| Crystal | Symmetry | System | Functional | Calculated band gap [eV] |
|---|---|---|---|---|
| AuZn5 | F-43m | - | OFR2 | 0.00 |
| Ta2Ir5RuGe4 | I4/mmm | - | DFT-HSE06 | 0.00 |
| C6N12O16 | P21/c | at 2 GPa | DD-PBE0 | 5.53 |
| MgZnPt6 | Fm-3m | -0.8% biaxial strain in the (111) plane | HISS | 0.00 |
| scheelite-type NaO4I | - | -1% (001) biaxial strain | HSE06@PBE | 3.93 |
| COTe | R3m | - | LDA+SOC | 2.23 |
| Cu2CoS3 | Pmmn | - | DFT-PBEsol | 0.00 |
| In3Ga3P2As4 | P3m1 | - | TPSSh | 0.72 |
| ScTlTe3 | Cmc21 | on the lattice of ScInTe3 | HSE06+D3(BJ) | 0.38 |
| BSe | R-3m | - | DFT-HSE06 | 2.68 |
| BiAsTe3 | P21/m | - | WC | 0.50 |
| Sc2In3YN6 | P3m1 | - | GW (G0W0 from r2SCAN) | 2.31 |
| MnFe5CoGe | P2/m | +3% biaxial strain in the (100) plane | HISS | 0.00 |
| Ca2TiO4 | I4/mmm | - | DFT-HSE06 | 3.47 |
| Lu2ZnGe2 | Immm | - | HSE12s+SOC | 0.00 |
| Al2PAs | Pmn21 | -2.4% axial strain in the [010] direction | GW (G0W0 from HSE06) | 2.32 |